1. silicon, selenium-vacancy pair (Se_Si–V_Si), charge -1, spin 1/2, about Cs symmetry, nucleus: Se with 3 Si at 2.43 Å, part of the defect, 3.61 Å from the atom with the most spin: HSE (remark: sensitive to the k-mesh; rough, as it's sensitive to the k-mesh; the isotropic part lacks core polarization; in a test radical the isotropic part was over 25% off the all-electron value) smallest-magnitude principal value of the ⁷⁷Se hyperfine tensor -12.5 MHz, principal Se-77 HFCC of intermediate magnitude -12.6 MHz, principal ⁷⁷Se hyperfine coupling constant (largest in magnitude) -14.0 MHz